Computed values

amorphous InGaZnO4 of low density (4.75 g/cm³), O atom (bonded to 1 In and 2 Ga at 1.85 to 2.20 Å), defect-free, quenched sample 6
functional: r2SCAN with semicore states
remark: such values missed their lab check; a learned potential made the glass
¹⁷O NMR quadrupolar coupling parameter C_Q: 5.26 MHz